DFT results

Crystal, System, Functional, Remark, Result
amorphous SiO2 with 4.1 OH per nm², "etch step (*O)2SiF2 + HF(g) + iPrOH(g) → (*O)SiF3 + *OH + CH3(CH(CH3)(OH))(g) (HF breaking the Si-O back bond, with iPrOH as the proton's relay; once the site has reacted with 1 HF), at the Si that starts bonded to F at 1.57, F at 1.58, O at 1.60 and O at 1.61 Å, whose 1.61 Å bond breaks, 1.45 nm² cell", rev-vdW-DF2//r2SCAN+rVV10, "r2SCAN+rVV10 missed its lab check on barriers; one patch of a glass that a learned potential made; one site of one small amorphous model; the surface is metastable, as it has a lower form", "reaction barrier measured from the adsorbed initial state 0.49 eV; transition-state energy relative to the separated reactants -1.00 eV; E(TS) − E(adsorbed products) 0.27 eV; overall energy barrier (largest increase from any state to a subsequent one, including desorption) 0.89 eV"
Si(100)-(2×1) passivated with one F per dimer atom (two per dimer), "etch step (*Si)2(*SiF)GeF + HF(g) → (*Si)2GeF2 + *SiHF (HF breaking the Ge-Si dimer bond; Ge in place of the reacting Si atom), surface unit cell of 1.18 nm²", RPBE//r2SCAN+rVV10, r2SCAN+rVV10 missed its lab check on barriers, "reaction barrier with respect to the adsorbed reactant 1.52 eV; transition-state energy relative to the separated reactants 1.49 eV; reverse activation barrier, Ea,rev 1.59 eV"
"β-Si₃N₄(0001) (surface groups per nm²: 6.0 Si-H, 6.0 NH)", "reaction N-H* + HfCl4 → N-HfCl3* + HCl, 1.50 nm² surface unit cell", HSE06-D3(BJ)//r2SCAN+rVV10, r2SCAN+rVV10 missed its lab check on barriers; a lower path may exist, energy barrier with respect to the adsorbed state 2.12 eV; transition-state energy relative to the separated reactants 1.23 eV